crystal  space group  theory  calculated band gap E$_{g}$ [eV]
hafnium tritelluride  P2$_{1}$/m  rev-vdW-DF2  0.00
SrFeIrO$_{6}$  P312  HSE06 hybrid DFT  1.36